Calculated properties

## a-InGaZnO4 model prepared by cooling at 270 K/ps, O atom (bonded to 1 In, 2 Ga and 1 Zn; 2.85 Å from the defect) at interstitial H (charge -1; as a hydroxyl; nearest metals Ga at 2.5 Å, Zn at 2.6 Å, Ga at 2.6 Å, In at 2.8 Å and Ga at 3.0 Å)
LAK on r²SCAN geometries results
remark: such values missed their lab check; a learned potential made the glass; metals trap two of the electrons, and in HSE06 such forms are almost never as stable as charge +1; includes a lasting rearrangement of the glass
quadrupole coupling C_Q of ¹⁷O: 3.22 MHz